formula & space group & case & theory & remark & result \\
\hline
Pt₂Si & P31m & - & optB86b-vdW & - & DOS within ~0.4 eV of EF 0.218 states/eV per atom \\
Zr₄TaN₄ & I4/m & (001) face, thickness t = 6.9 Å & rev-vdW-DF2 & - & work function 3.32 eV \\
RuCo2Ni & P-6m2 & - & LDA & - & DOS within ~0.2 eV of EF 1.299 states/eV per atom; average Fermi velocity 2.698 10⁵ m/s; spin polarization ratio near the Fermi energy -34.86 %; maximum local spin moment 1.277 μ_B \\
CdZnSSe & P4̄m2 & Zn-site Cu (CuZn) (next to 4 S), 1 out of 8 & PBEsol & doubtful: the moment doesn't fit the electron count, so bands are partly filled on this k-mesh & net spin magnetisation per cell 0.849 μ_B; maximum local spin moment 0.248 μ_B \\
NbMo3Se7Te & P1 & Al substituting for Mo (next to 5 Se and 1 Te), 1 in 6 & rev-vdW-DF2 & doubtful: it includes the strain energy of another functional's geometry & ΔE_sub 2.01 eV \\
HfSeHBr & R3m & sheet, N = 2 layers & rVV10 & doubtful & valence band maximum below the vacuum level 6.24 eV \\
TiCl₂ & - & Ti-site Zr (ZrTi) in a sheet, 1 out of 12 & r2SCAN & - & lattice parameter a 3.279 angstrom; out-of-plane distance between the outermost atoms 3.257 angstrom; mean dopant-site bond length (CN = 6) 2.549 angstrom; per-atom area change ΔA/A0 0.841 % \\
V2CoNi2Si4 & P3m1 & - & PBEsol & - & atomic volume 13.2 Å3/atom \\
AgAlTe₂ & I4̄2d & Al-site Fe (FeAl), dopant: Fe, 10% & TM & - & net spin magnetisation per cell 4.997 μ_B; maximum local spin moment 3.439 μ_B \\
K₃Ta₂PbO₉ & P3̄m1 & neutral vacancy on the K sublattice (VK) (site 1 of 2), 30 atoms per supercell & mBEEF & - & DOS within ~0.4 eV of EF 0.573 states/eV per atom \\
Hg₃SSeTe & Imm2 & - & vdW-DF-C09 & - & calculated ε(lowest unoccupied) − ε(highest occupied) 0.000 eV \\
CdHg₃ZnTe₅ & R3m & - & HSE06 & - & calculated min. direct gap 0.418 eV \\
InAlPSb & R3m & (112̄0) face, thickness t = 10.5 Å & HSEsol+SOC & - & EA 4.08 eV \\
L12 TiRh₃ & - & Rh-site Ca (CaRh), 1 out of 24 & HSE06 & - & ΔE_sub 2.68 eV \\
Ba₂ZnSn & P2₁/m & (010) face, thickness t = 14.4 Å & HISS & - & valence band maximum below the vacuum level 2.64 eV \\
Mg₃HgZn₂S₆ & Cm & Mg-site Au (AuMg) (site 2 of 3), 1 out of 9 & PBEsol & - & net spin magnetisation per cell 0.924 μ_B; maximum local spin moment 0.221 μ_B \\